DFT results

According to LDA, a (11-20)-oriented Ga3AlN2P2 surface (#160) (8.8 Å thin film) has a valence band maximum below the vacuum level of 5.2 eV.
At the optB88-vdW level, Sc2HfZn6 (#191) (remark: doubtful: it includes the strain energy of another functional's geometry) shows a heat of formation of -0.3 eV/atom.